First-principles data

crystal & space group & system & theory & resistivity–mean free path product for transport along a, constant-λ approximation [×10⁻¹⁶ Ω m²] & ρ₀λ product along b (constant mean free path approximation) [×10⁻¹⁶ Ω m²] & ρλ along the c axis at constant λ [×10⁻¹⁶ Ω m²] & ρ0λ from the directionally averaged conductivity in the constant-mean-free-path approximation [×10⁻¹⁶ Ω m²] \\
\hline
orthorhombic CaAuGa & Pnma, no. 62 & r²SCAN meta-GGA geometry, axes labelled c, a, b from longest to shortest & PBEsol & 26.4 & 16.1 & 15.7 & 18.3 \\